Formula; System; Method; Remark; Result
Al(N(CH3)2)2(iPr-amd) adsorbed on Al/Co-terminated CoAl(110); iPr-amd: N,N'-diisopropylacetamidinate; rev-vdW-DF2; -; "shortest bond from adsorbate Al to surface Co 2.69 Å; shortest bond from adsorbate Al to surface Al 3.05 Å; shortest bond from adsorbate N to surface Al 2.04 Å; Al-C bond length within the adsorbate 2.46 Å; longest C-C bond length within the adsorbate 1.54 Å; longest Al-N bond length within the adsorbate 2.12 Å"
zinc-blende SiGe; Sn-H pair (Sn_Ge–H_i), an ordered alloy, charge -1, C3v symmetry, local vibrational mode: the 2nd highest of 4, a bend or wag of H across its bond to Si, 2-fold degenerate; PBEsol at r2SCAN's lattice; the cell may be too small; harmonic wavenumber (64-site cell, one k-point) 759 cm-1